Calculated properties

With B3LYP-D4/C-PCM, we obtain for the aqueous cleavage of the Ga-O bond of Ga(OH)2(H2O)-OSn(OH)3 (a cluster model of an oxide of In, Ga, Zn or Sn, such as IGZO or ITO) by HCl (3 further explicit waters, etchant at 1 mol/L, its parts already together, a path on which the metal first binds the new group) (remark: this method missed its lab check; the vibrations don't confirm a saddle; the metal has fewer neighbors than in many solids, so may react far more easily than its film; the metal may hold too few waters; ωB97M-V's barriers on metals are below measured ones; forms with a further bridge, which can be much lower, were left out) a Gibbs free energy increase at 25 °C between the two points that define the ωB97M-V barrier of 28.6 kJ/mol.
With rev-vdW-DF2//r²SCAN+rVV10, we obtain for the reaction C4H7O* + H2O → butanal + OH* at a full inhibitor layer of butanal (bound by butanal → C4H7O* + ½ H2; 4.0 per nm²) on pristine W(110) (1.48 nm² cell) (remark: r2SCAN+rVV10 missed its lab check on layers' densities and losses) a reaction energy from the separated reactants to the adsorbed products of -0.24 eV.
With RPBE//rev-vdW-DF2, we obtain for monoclinic palladium(II) bromide (PdBr2) [C2/c] (remark: not checked against measurements; counts from a falsely ferromagnetic state of an element; has imaginary modes) an enthalpy of formation (from solid Pd and Br₂ gas) of -0.32 eV atom⁻¹.
With BEEF-vdW on rescaled rev-vdW-DF2 geometries, we obtain for Ta_Al in Al3Ta(110) (Al termination, depth 4.0 Å) (remark: the same calculation in rev-vdW-DF2 missed its lab check on pure metals) an E_f(Ta_Al) with respect to solid Ta and Al of 0.93 eV.
With DFT-r2SCAN, we obtain for a complex of an O monovacancy and a substitutional Al impurity at the Zn site in monoclinic IGZO (InGaZnO4) [P2/m] (with its cations ordered, on the O site with 3 In + 1 Zn neighbours at a mean 2.12 Å, net spin 0 μB at charge +3 and 1 μB at charge +2) (remark: one charge is never the lowest (negative U); the pair isn't bound at some charges; such values missed their lab check) an E_rel (q = +3, from the q = +2 geometry) of 0.84 eV, a mean number of phonons emitted (Huang–Rhys factor) on relaxing in charge state +3 from the charge +2 geometry of 32, a ħΩ (charge +3, +3/+2 configuration coordinate) of 21 meV, a ħΩ (charge +2, +3/+2 configuration coordinate) of 18 meV and an emission FWHM at 0 K for hole capture in charge state +2 of 0.42 eV.
Calculations on wurtzite AlN doped with 16.7% La on the cation sites ((0001) film at +3% biaxial strain, one quasi-random Al40La8N48 cell, single domain) with r²SCAN+rVV10 yield an electronic (clamped-ion) part of the piezoelectric coefficient e33 of -0.49 C/m2, an e33 (internal-strain contribution) of 2.18 C/m2 and a clamped-ion C33 of 366 GPa.
Calculations on the reaction Ru(PhEt)(chd)(g) + 14 HCOOH(g) → Ru(s) + 28 CO(g) + 23 H2(g) (PhEt: ethylbenzene, chd: 1,3-cyclohexadiene) with rev-vdW-DF2 (remark: this method missed its lab check, putting depositions too far uphill) yield a ΔE_el for the reaction of 34.65 eV, a free energy of reaction, ΔG_r, at 200 °C and a partial pressure of 1 bar for each gas of 4.64 eV, a free energy of reaction, ΔG_r, at 300 °C and a partial pressure of 1 bar for each gas of -0.36 eV and a free energy of reaction, ΔG_r, at 400 °C and a partial pressure of 1 bar for each gas of -5.39 eV.
Calculations on single Ta atom on freestanding 1T-HfS2 monolayer with one S vacancy in the top S layer (where it lands from above) with r²SCAN+rVV10 (remark: this method missed its lab check) yield a height relative to the layer mid-plane (negative below) of 2.12 angstrom.
Calculations on the gas-phase dissociation SiMeI2 → SiMeI + I with r²SCAN-D4//ωB97X-D3(BJ) (remark: not checked against measurements) yield a bond cleavage energy at 0 K of 2.24 eV.
Calculations on dissociative electron capture by gaseous AlF2Br to give AlFBr + F⁻ with PBE0-D3(BJ)//ωB97X-D3(BJ) (remark: not checked against measurements) yield a thermochemical onset at 0 K of 3.08 eV.
With PBE0-D3(BJ)//ωB97X-D3(BJ), we obtain for the gas-phase dissociative ionization e⁻ + AlCl2(OCH2CF3) → AlCl(OCH2CF3)⁺ (rearranged) + Cl + 2 e⁻ (remark: not checked against measurements) a thermochemical onset at 0 K of 11.71 eV.
With r²SCAN+rVV10 with PBEsol's Born charges and ε∞, we obtain for a rutile TiO2 supercell (8 formula units) with 1 Nd and 1 Ta substituting for Ti atoms (lowest arrangement found, stress-free, space group P1, the ideal rutile cell's axes a ≤ b, single domain at 0 K and fixed strain) (remark: this method missed its lab check; functionals give different forms of the rutile cell; the cell is polar, so this may be a frozen ferroelectric's response; undoped rutile TiO2 comes out much too soft) a relative permittivity ε_r in the c direction from the D–E chord between ±1 MV/cm of 89.1, a ΔP_c at 1 MV/cm (E ∥ c, stiffer sense) of 6.81 μC/cm2, an electrostatic energy density stored under a c-axis field of 1 MV/cm in the stiffer sense of 3.31 J/cm³, a ΔP_c at 1 MV/cm (E ∥ c, softer sense) of 8.79 μC/cm2 and an energy storage density at 1 MV/cm in the softer direction along the c axis of 4.68 J/cm³.
With ωB97M(2)//PBE0-D3(BJ), we obtain for the gas-phase reaction RhCp(cod) → RhCp + cod (cod: 1,5-cyclooctadiene) (remark: not checked against measurements) a bond dissociation enthalpy, ΔH_298 of 398.8 kJ/mol.
Calculations on an H atom (of a hydroxyl; nearest O at 1.010 and 1.49 Å; its O has Ga at 1.82 Å (which has 4 O), In at 2.13 Å (6 O)) at interstitial H (charge +1; as a hydroxyl; nearest metals Ga at 2.3 Å, Ga at 2.3 Å, Zn at 2.4 Å, Zn at 2.5 Å and In at 2.6 Å) in amorphous In-Ga-Zn-O (In:Ga:Zn = 2:2:1) with DFT-r2SCAN (remark: such values missed their lab check, which had only other elements; a learned potential made the glass; includes a lasting rearrangement of the glass) yield a ²H quadrupole coupling constant C_Q of 0.159 MHz and an asymmetry η_Q of the quadrupole coupling tensor of 0.15.
Calculations on an O atom (bonded to 2 Ga and 1 Zn; 3.35 Å from the defect) at an O vacancy (charge 0; the missing O was bonded to 1 Ga and 2 Zn; nearest metals Ga at 1.5 Å, Zn at 1.6 Å, Zn at 2.0 Å, Ga at 3.1 Å and Zn at 3.6 Å) in amorphous Ga-Zn oxide (Ga:Zn = 1:2) with DFT-r2SCAN (remark: such values missed their lab check; a learned potential made the glass) yield a nuclear quadrupole coupling constant C_Q of ¹⁷O of 5.64 MHz and an asymmetry η_Q of the quadrupole coupling tensor of 0.31.
Calculations on a complex of H in an interstitial position and a Zr monovacancy in monoclinic HZO (HfZrO4) [Pc] (polar orthorhombic phase, Hf and Zr in alternate (001) planes, charge -3) with DFT-r2SCAN (remark: such values missed their lab check, which had only other elements) yield an initial-state Zr 3d core-level binding energy shift relative to the pristine crystal for an atom 3.3 Å from the defect center of -0.32 eV and an initial-state Zr 3d core-level binding energy shift relative to the pristine crystal for an atom 3.6 Å from the defect center of -0.71 eV.
With r²SCAN+rVV10, we obtain for polar orthorhombic (Pca21) ZrO2 with Ta on 6.25% of the cation sites and N on 3.12% of the anion sites (stress-free, one quasi-random Zr30Ta2O62N2 cell) an average Born effective charge of Ta of 6.22 e, an average Born effective charge of Zr of 5.39 e, an average Born effective charge of O of -2.70 e and an average Born effective charge of N of -3.30 e.
Calculations on a complex of an O monovacancy and a substitutional Al impurity at the Hf site in baddeleyite-type hafnium oxide (charge +2, spin 1/2, on the O site with 3 Hf at a mean 2.08 Å, about C1 symmetry, nucleus: O with 1 Al at 1.86 Å and 1 Hf at 2.13 Å, with the most spin) with r²SCAN on HSE06 geometries yield a ¹⁷O quadrupolar coupling constant C_Q of -11.1 MHz and a Voronoi spin population of the atom of 0.744 electrons.
With DFT-PBEsol, we obtain for anatase TiO2 co-doped with 1 Bi substituting for Ti and 1 interstitial H per 8 formula units (lowest arrangement found, stress-free, space group P1, the ideal anatase cell's axes a ≤ b, single domain at 0 K and fixed strain) (remark: the same calculation in r2SCAN+rVV10 missed its lab check; the cell is polar, so this may be a frozen ferroelectric's response) an isotropic average of the static dielectric tensor of 48.8, an a-axis static dielectric constant of 40.8, a static dielectric constant along b of 75.9 and a static relative permittivity along the c axis of 29.7.
Calculations on CHCHO* dissociation into HCO* and CH* on Ni(111) with optB88-vdW//rev-vdW-DF2 (remark: not checked against measurements) yield a ΔE_rxn (species adsorbed separately) of 0.11 eV.
With HSE06 on r²SCAN geometries, we obtain for an H atom (of a hydroxyl; nearest O at 1.017 and 1.59 Å; its O has Zn at 1.91 Å (which has 4 O), Zn at 1.95 Å (4 O), Zn at 2.07 Å (4 O)) at interstitial H (charge +1; as a hydroxyl; nearest metals Zn at 2.2 Å, Zn at 2.4 Å, Zn at 2.5 Å, Ga at 2.7 Å and Zn at 2.9 Å) in amorphous Ga-Zn mixed oxide with a molar Ga-to-Zn ratio of 2:1 (remark: such values missed their lab check, which had only other elements; a learned potential made the glass) a ²H quadrupole coupling constant C_Q of 0.159 MHz and an asymmetry η_Q of the quadrupole coupling tensor of 0.04.
With DFT-r2SCAN, we obtain for Co at the Σ11 (113)[1-10] STGB in fcc Rh (substituting for Rh, 1.19 solute atoms per nm²) a d_min(Co-Rh) of 2.47 angstrom, a Bader charge of the Co solute of 0.49 e, a GB expansion along the plane normal, referenced to the clean GB of -0.02 angstrom and a Co dopant magnetic moment of 2.14 μ_B.
With ωB97X-D3(BJ), we obtain for the reactant complex of the gas-phase reaction Al(CH3CH(CH3)O)(CH3)2 + cyclo[OSiH2OSiH2] → Al(OSiH2OSiH2OCH(CH3)2)(CH3)2 (singlet; second reactant: a molecular model of a siloxane ring of two Si; surface modeled: silica) a distance between the Al and O atoms whose bond is broken in the reaction of 1.87 angstrom, an Al–O Mayer BO (bond cleaved in the reaction) of 0.56, a distance between the Si and O atoms whose bond is broken in the reaction of 1.68 angstrom, a Si–O Mayer BO (bond cleaved in the reaction) of 1.09, a r(Al–O) for the bond made in the reaction of 3.58 angstrom and a bond order (Mayer) of the Al–O bond formed on going from reactants to products of 0.02.
With PBEsol + Boltzmann transport with a constant relaxation time, we obtain for tetragonal LaNi2Sn2 [P4/nmm] (r2SCAN structure) (remark: the same calculation in r2SCAN missed its lab check on Hall coefficients for a constant mean free path) an ordinary Hall coefficient R_0 at 295 K in a weak field parallel to a (negative for electron-like carriers) of 2.64 ×10⁻¹⁰ m³/C, an ordinary weak-field Hall coefficient at 295 K with the field along the c axis (negative for electron-like carriers) of -1.20 ×10⁻¹⁰ m³/C and a direction-averaged ordinary low-field Hall coefficient R_H at 295 K (negative for electrons) of 1.36 ×10⁻¹⁰ m³/C.
With harmonic transition-state theory on optB88-vdW//rev-vdW-DF2, we obtain for the reaction Zn(Me-amd)(C2H5)* → Zn(Me-amd)* + C2H5* on Ir(111) (Me-amd: N,N'-dimethylacetamidinate) (remark: the same calculation in rev-vdW-DF2 missed its lab check on barriers; an earlier saddle may be higher) a log10 k_fwd (s⁻¹) at 200 °C of 9.2, a log10 k_fwd (s⁻¹) at 300 °C of 9.8, a log10 k_fwd (s⁻¹) at 400 °C of 10.2, a log10(k_rev/s⁻¹) at 300 °C, per site at unit coverages of 5.4 and a log10 of the reactive sticking probability at 300 °C of 0.0.
With RPBE//r²SCAN+rVV10, we obtain for the reaction BCl3(g) + H* → BCl2* + HCl(g) (exchange with a surface group; the two bonds swap partners) at a surface Si atom that is rebonded to a step on H/Si(001)-(2×1) with rebonded SB-type steps (4.73 nm² cell) (remark: not checked against measurements) a reactant adsorption energy (negative if bound) of 0.26 eV, a reaction energy ΔE, separated reactants → separated products of 0.93 eV, a reaction energy ΔE, separated reactants → adsorbed products (before desorption) of 1.19 eV and a desorption energy of the gaseous product of -0.26 eV.
With PBE0-D3(BJ), we obtain for gaseous TiCpI3 a dipole moment of the molecule, μ of 4.17 D, a HOMO energy level of -7.05 eV, a computed H-L gap of 3.91 eV, a ZPVE of 230.8 kJ/mol, a standard molar entropy S°_m(298 K) of 446 J/(mol K) and a harmonic IR peak position of the most intense band of 849 cm^-1.
Calculations on the O atom (of those within 4 Å) whose 1s level changes most at an O vacancy (charge +2) in amorphous In-Ga-Zn oxide (In:Ga:Zn = 1:3:2) with LAK on r²SCAN geometries (remark: such values missed their lab check; a learned potential made the glass; some sites include a lasting rearrangement of the glass) yield a mean absolute nuclear quadrupole coupling constant C_Q of oxygen-17 across 19 sites of 4.06 MHz, a minimum absolute nuclear quadrupole coupling constant C_Q of oxygen-17 among 19 sites of 1.88 MHz, a maximum magnitude of the ¹⁷O quadrupolar coupling constant C_Q over 19 sites of 5.93 MHz, a 1σ dispersion in the magnitude of C_Q (e²qQ/h) for ¹⁷O over 19 sites of 1.18 MHz, a ¹⁷O NMR quadrupolar coupling magnitude abs(C_Q), averaged over the 5 sites with 2 O–Ga and 1 O–Zn bonds each of 4.33 MHz and a size of the quadrupole coupling C_Q of ¹⁷O (mean over the 3 sites where it's bonded to 3 Ga) of 4.69 MHz.
With CCSD(T)//ωB97X-D3(BJ), we obtain for gaseous AsCl3 (name: arsenic trichloride) (remark: not checked against measurements) an adiabatic ionization energy (AIE) of 10.36 eV, an adiabatic electron affinity (AEA) of 1.72 eV and a vertical detachment energy of the anion of 3.83 eV.
Calculations on a complex of N in an interstitial position and N in an interstitial position in 4H-silicon carbide (4H polytype, charge -2, Cs symmetry, local vibrational mode: the 5th highest of 6 found about its light atoms, in a phonon gap) with DFT-r2SCAN (remark: its lab check passed, but had no case like this; further local modes may be missing) yield a harmonic isotopic shift on replacing both ¹⁴N atoms of the defect with ¹⁵N of -5.1 cm^-1.
Calculations on an O vacancy holding two H in amorphous In-Ga-Zn oxide (In:Ga:Zn = 10:1:1) with DFT-r2SCAN (remark: a learned potential made the glass; not checked against measurements; the RPA puts such levels lower in energy) yield a standard deviation of the (+2/0) charge transition level over sites of 0.17 eV and a σ[ε(+2/0)] over sites, any downhill hops included for each charge state of 0.25 eV.
With r²SCAN+rVV10, we obtain for wurtzite-structure Al0.75Sc0.25N containing 8.33 at.% magnesium and 8.33 at.% zirconium relative to total cations (stress-free, one quasi-random Al28Sc12Zr4Mg4N48 cell) a κ_⊥ (static, perpendicular to c, fixed strain) of 9.72 and an ε_33^S (static) of 14.07.